Ga6AlInP6As2 (P1) by PET-OMat-S (machine-learned potential) -> energy of mixing from Ga3AlP3As and Ga3InP3As in the Cm structure 1.428 meV/atom